When a (111)-oriented L21 Pd2HfIn surface is calculated with DFT-r2SCAN, the surface energy is 1.6 J/m2.

We ran DFT-r2SCAN on a (110)-oriented inverse spinel zinc orthostannate surface [#74] (remark: may be polar) and found that its surface energy is 1.6 J/m2.